Within r2SCAN, Ge substituted at the Zr position in non-crystalline Zr41Si11N48 (mean value over the sites sampled) (remark: not checked against measurements; a learned potential made the glass; other atoms move most in some hops; sites were chosen for an easy hop of the host's atom) is found to have a barrier to jump into a neighbouring Zr vacancy of 1.15 eV.

Within rev-vdW-DF2, an ordered monolayer of the amine C6H7N (R-NH2 → RNH2*, R = phenyl) on bare Re(0001) (3.81 molecules per nm², 2 per cell) (remark: this kind of calculation missed its lab check; such changes were mostly too negative; not every molecule is bonded to the surface; a ring has leant over, and binds through its carbons) is found to have a work function change upon coating of -2.06 eV.

Within ωB97M-V/C-PCM//B3LYP-D4, the SiHF-Si + H2SO5 reaction (aqueous Si-Si oxidation, Si(100) modeled as an edge of the H-terminated Si10 cage) (stepwise oxidation mechanism, with 3 additional explicit waters, etchant as a preformed complex at 1 M) (remark: this method missed its lab check; the change with temperature is unreliable) is found to have a log10(k_Eyring/s⁻¹) per bond at 80 °C with 1 mol/L pre-associated etchant of -5.6 and a log10(k_Eyring/s⁻¹) per bond at 130 °C with 1 mol/L pre-associated etchant of -4.6.

Within r2SCAN, Cl on O's site in amorphous Ga-Zn oxide (Ga:Zn = 1:1) (at an O site originally bonded to Ga at 1.83 Å, Ga at 1.88 Å, Zn at 1.99 Å) (remark: a learned potential made the glass; not checked against measurements; one site in one model; includes a lasting rearrangement of the glass) is found to have a Fermi level, counted upwards from the conduction band minimum, at which the ion takes two electrons and parts into a neutral O vacancy and a distant ion (charge +1) of 0.68 eV.

Within PBEsol on rescaled r2SCAN geometries, a free-standing 1.13 nm thick (11-20) film of MoP [P-6m2] (7 atomic layers, with 5.6 O atoms/nm² adsorbed in an ordered layer on the top face) (remark: functionals differ widely on its moments) is found to have a density of states at the Fermi energy per conductor atom of 0.531 states/(eV atom).

the reaction Rh(C2H4)2(acac)* → Rh(CH3C(O)CHC(CH2)O)(C2H4)2* + H* on Rh(211) precovered with 11.2 H per nm² (1.78 nm² cell, acac: acetylacetonate) was studied in RPBE//rev-vdW-DF2 (remark: any barrier to entering the layer is left out), where its apparent activation energy relative to the gas-phase reactant equals 1.41 eV.

Within r2SCAN, an ordered alloy formed by replacing 1 out of every 8 N atoms with Si in aluminum nitride [P63mc] (wurtzite phase, neutral Al8N7Si cell with P3m1 symmetry, under uniaxial tensile stress in the [0001] direction) is found to have a bond distance r_Al–N (bond with the largest elongation, ε_tensile = 10.6%) of 2.326 angstrom and a bond distance r_Al–N (bond with the largest elongation, ε_tensile = 11.2%) of 2.480 angstrom.

The band of the antisymmetric N-H stretch of hydrogen-bonded NH2 bonded to Si (one mode per cell) at the reacting site before the step N-H* + SiMe3(NMe2) → N-SiMe3* + HNMe2 on amorphous Si3N4 surface terminated with 4.3 NH2 and 4.3 NH groups per nm² (cell area 1.2 nm²) was studied in PBEsol (remark: one small patch, and a learned potential made the glass), where its ⟨d⟩ of the stretching bonds equals 1.019 angstrom.

Within PBEsol, a 4-atom Bi cluster on monolayer 1T-PtSe2 (lowest form found, unreacted with the surface) (remark: the same calculation in r2SCAN+rVV10 missed its lab check) is found to have an Eb/n relative to isolated adatoms (positive = attractive) of 1.65 eV, an E_(N−1) + E1 − EN (adsorbed clusters and isolated adatom) of 2.60 eV, a binding energy per atom relative to free atoms (positive = bound) of 2.53 eV and a fragmentation energy into adsorbed clusters of 2 and 2 atoms of 2.62 eV.

the aqueous reaction of H2SO5 with GeH2(OH)-GeH3 (a model cluster for germanium) that oxidizes the Ge–Ge bond (stepwise oxidation mechanism, with 3 additional explicit waters, etchant as a preformed complex at 1 M) was studied in ωB97M-V/SMD//B3LYP-D4 (remark: this method missed its lab check; B3LYP-D4 and ωB97M-V disagree, so the saddle may be misplaced; probably too high, as this functional overestimates saddles with a long O-O bond; ωB97M-V's barriers for Ge and SiGe are far above those from measured etch rates), where its gas-phase electronic energy component of the Gibbs free energy of activation at 25 °C equals 129.3 kJ/mol, its continuum solvation correction ΔΔG_solv to the free-energy barrier at 25 °C equals -57.9 kJ/mol, its ΔZPE‡ at 25 °C equals -3.1 kJ/mol, its thermal enthalpy term ΔH‡_therm of the Gibbs energy of activation at 25 °C equals 3.3 kJ/mol and its −TΔS‡ at 25 °C equals 44.7 kJ/mol.

aluminum arsenide [F-43m] (under hydrostatic tension) was studied in RPBE (remark: not checked against measurements), where its theoretical isotropic tensile strength σth (first peak in true stress) equals 10.1 GPa and its mean linear engineering strain corresponding to the ideal strength equals 14 %.

Within rev-vdW-DF2, the reaction HCHO* → HCO* + H* on Al/Ru-terminated RuAl(110) is found to have a C–H distance in the transition state, breaking bond of 1.44 angstrom, a magnitude of the imaginary vibrational wavenumber at the saddle point, slab kept rigid of 607 cm⁻¹ and a net Bader charge on the adsorbate in the activated complex of -0.91 e.

Within HSE06 on r2SCAN geometries, an extra Zn atom in amorphous SiOCN with 11% H (charge +1, Fermi level at mid-gap, mean over cells' lowest sites) (remark: not checked against measurements; the glass is a bond-switching model) is found to have a solution energy referenced to the isolated Zn atom of 0.93 eV.

One impact of a neutral 25 eV Cl atom on dimerized Si(100) (2×1) with a single Br chemisorbed on every dimer atom (vertical incidence, aimed 0.1 Å from the highest Si, line passing 0.77 Å from an Br at z = +2.1 Å and 0.10 Å from an Si at z = 0 (z up from the top), slab 0 K) was studied in r2SCAN+rVV10 on r2SCAN geometries (remark: not checked against measurements; one trajectory, not a mean), where its post-impact energy of the relaxed slab and all species leaving it, kinetic energy excluded, with respect to the original slab and the isolated projectile equals 3.69 eV.

Within r2SCAN on r2SCAN+rVV10 geometries, a surface Cl atom (bonded to Mo of the adsorbate; 0.8 Å below the adsorbate-free surface's top heavy atom) beside reacted MoO2Cl2 (turned into Cl3MoO2 (with Cl from the slab, on Si)) on Si0.5Ge0.5(100)-(2×1) with the dangling bond of every dimer atom saturated by one Cl (at a coverage of 0.82/nm²) (remark: one random arrangement of the alloy; other products may be lower; less sure, as electrons probably drifted into a level that the hole pulls down) is found to have a Bader charge on Cl in the core-hole state, including the charge of the hole of 0.01 e.

Within r2SCAN+rVV10, diffusion of the interstitial H along the coincidence interface of NiAl(110) with two sheets of graphene (9:20 surface unit cell match, twist angle 30°, graphene strain 0.8% and -1.2%) (remark: the same calculation in r2SCAN missed its lab check; an idealized interface) is found to have an E_seg relative to the same defect in bulk NiAl (negative = bound) of -1.21 eV.